PBE gives a neutral vacancy on the Sb sublattice in indium monoantimonide (InSb) (No. 156) (Sb-rich environment, 36 atoms per supercell) a defect formation enthalpy ΔH$_{f}$ of 2.02 eV. r2SCAN+rVV10 gives a neutral interstitial B atom in rocksalt hafnium(III) nitride (No. 225) (Hf-rich environment, 54 atoms per supercell) (remark: doubtful: it includes the strain energy of another functional's geometry) a defect formation enthalpy ΔH$_{f}$ of 3.56 eV. r2SCAN predicts that a neutral vacancy on the W sublattice (site 1 of 4) in W$_{4}$S$_{5}$Se$_{3}$ (No. 8) (24-atom supercell, elemental reference states) (remark: doubtful: it includes the strain energy of another functional's geometry) has a defect formation enthalpy ΔH$_{f}$ of 5.47 eV. PET-OMat-S (machine-learned potential) gives a neutral Ga-on-P antisite defect in gallium monophosphide (GaP) (P-rich environment, 32 atoms per supercell) a defect formation enthalpy ΔH$_{f}$ of 3.35 eV. PET-OMAD-S (machine-learned potential) predicts that a neutral Cd self-interstitial in CdSn$_{2}$Te$_{3}$ (No. 164) (24-atom supercell, elemental reference states) has a defect formation enthalpy ΔH$_{f}$ of 1.20 eV. In experiments on Si (Fd-3m), the vacancy formation energy is 3.6 eV (error 0.2 eV). SCC-DFTB (tight binding) gives a neutral vacancy in elemental silicon (Si) (32-atom supercell, elemental reference states) (remark: doubtful) a defect formation enthalpy ΔH$_{f}$ of 4.49 eV. LDA predicts that a neutral interstitial Cu atom in WSeTe (No. 8) (24-atom supercell, elemental reference states) (remark: doubtful: it includes the strain energy of another functional's geometry) has a defect formation enthalpy ΔH$_{f}$ of 1.31 eV. PET-OMat-S (machine-learned potential) predicts that a neutral vacancy on the N sublattice (next to 2 Ti and 4 Zr) in ZrTi$_{2}$N$_{3}$ (No. 139) (30-atom supercell, elemental reference states) has a defect formation enthalpy ΔH$_{f}$ of 3.10 eV.